DFT results

PBEsol predicts that CsRbNa2BrCl3 in Cm has a total (electronic + ionic) dielectric constant of 6.1.
N12 predicts that As₃Ir₄SbSe₄ in #146 has a total (electronic + ionic) dielectric constant of 22.4.
r2SCAN predicts that K₂LiNaSSe in #25 (+1% equibiaxial strain in (100), other strain components zero) has a total (electronic + ionic) dielectric constant of 10.8.
PBEsol predicts that BK₃O₃ in #176 has a total (electronic + ionic) dielectric constant of 4.1.